Task: estimate the r2SCAN result for γ'-MoC (in the unit cell of MoN).
Answer: average nearest-neighbor distance 2.168 Å and avg. NN distance at the C site (6 neighbors) 2.174 Å

Q: What does PBEsol give for MgNi2O3 (magnesium nickel oxide) (space group P-3m1, trigonal) (-3% (0001) biaxial strain, out-of-plane dimension fixed)?
A: The average nearest-neighbor distance is 2.040 Å, the shortest bond length from Mg to its first coordination sphere is 2.034 Å and the maximum first-shell bond length around magnesium is 2.034 Å.

Q: What does PBEsol give for an isolated sheet of VS2 (vanadium sulfide) (+3% in-plane uniaxial strain perpendicular to the shortest lattice vector)?
A: The average nearest-neighbor distance is 2.337 Å, the thickness excluding van der Waals radii is 2.946 Å, the shortest bond length from S to its first coordination sphere is 2.337 Å, the maximum first-shell bond length around sulfur is 2.359 Å and the lateral strain ε_lat (in-plane) is -0.727 %.

Task: estimate the r2SCAN result for C14 Os2Hf (under uniaxial strain of +1.5% in the [11-20] direction, other dimensions fixed).
Answer: average nearest-neighbor distance 2.699 Å, shortest bond length from Hf to its first coordination sphere 3.029 Å and maximum first-shell bond length around hafnium 3.228 Å

Q: What does r2SCAN give for In3NP2 (space group Pm, monoclinic) (-2.4% (001) biaxial strain, out-of-plane dimension fixed)?
A: The average nearest-neighbor distance is 2.297 Å and the shortest bond length from In to its first coordination sphere is 2.162 Å.

Task: estimate the PBE result for antifluorite Na2S (space group Fm-3m) (+1.6% biaxial strain in the (001) plane, other dimensions held).
Answer: average nearest-neighbor distance 2.871 Å, shortest bond length from Na to its first coordination sphere 2.871 Å and maximum first-shell bond length around sodium 2.871 Å

Q: What does LDA give for a sheet of GeS?
A: The average nearest-neighbor distance is 2.362 Å, the thickness excluding van der Waals radii is 2.404 Å, the unit cell dimension a is 3.713 Å, the b lattice parameter is 3.959 Å and the avg. NN distance at the Ge site (5 neighbors) is 2.651 Å.

Q: What does PBE give for ordered W0.5Mo0.5GeSi (space group Cmmm, orthorhombic) (+1.5% shear deformation between [100] and [010])?
A: The average nearest-neighbor distance is 2.639 Å, the shortest bond length from Mo to its first coordination sphere is 2.649 Å and the maximum first-shell bond length around molybdenum is 2.740 Å.

Q: What does PBEsol give for a sheet of FeS (on the lattice of FeSe) (remark: doubtful)?
A: The average nearest-neighbor distance is 2.166 Å, the thickness excluding van der Waals radii is 2.372 Å and the avg. NN distance at the S site (4 neighbors) is 2.166 Å.

Task: estimate the PBE result for ZrMoN2 (zirconium molybdenum nitride) (space group P-6m2, hexagonal) (under uniaxial strain of +1% in the [1-100] direction, other dimensions fixed).
Answer: average nearest-neighbor distance 2.204 Å, shortest bond length from N to its first coordination sphere 2.164 Å and maximum first-shell bond length around nitrogen 2.574 Å

Task: estimate the PBEsol result for Zr3Si3N8 (space group R-3m, rhombohedral) (in the unit cell of Zr3Ge3N8).
Answer: average nearest-neighbor distance 2.029 Å and avg. NN distance at the Si site (6 neighbors) 2.011 Å

Task: estimate the PBEsol result for SrTiO3 (strontium titanium oxide) (space group Pm-3m, cubic) (in the unit cell of SrMnO3).
Answer: average nearest-neighbor distance 2.043 Å and avg. NN distance at the Ti site (6 neighbors) 1.887 Å

Q: What does PBE give for FeMn2Ni4 intermetallic (space group R-3m, rhombohedral) (in the unit cell of FePt2Ni4)?
A: The average nearest-neighbor distance is 2.571 Å and the avg. NN distance at the Mn site (12 neighbors) is 2.638 Å.

Task: estimate the PBE+D3(BJ) result for Mo2S3Se (space group Pmm2) (+3.6% biaxial strain in the (010) plane, other dimensions held).
Answer: average nearest-neighbor distance 2.446 Å, shortest bond length from Mo to its first coordination sphere 2.412 Å and maximum first-shell bond length around molybdenum 2.550 Å

Task: estimate the PBEsol result for an isolated sheet of GeTe (ε_biax = +1.5% in plane).
Answer: average nearest-neighbor distance 2.696 Å, thickness excluding van der Waals radii 2.991 Å, shortest bond length from Ge to its first coordination sphere 2.696 Å and maximum first-shell bond length around germanium 3.198 Å

Q: What does PBE give for HfGeO4 (space group I41md, tetragonal) (in the unit cell of HfTiO4)?
A: The average nearest-neighbor distance is 1.949 Å and the avg. NN distance at the Ge site (6 neighbors) is 1.980 Å.